Cd4BeTe5 (space group I-4) by an optimally tuned hybrid (PBE-based) → tuned SR EXX fraction 32.4 %, Wannier spread Ω of the orbital used for tuning 3.59 Å²
intermetallic TaZn3 (space group Pm-3m) by r2SCAN, from the Fermi surface → average plasma frequency 4.87 eV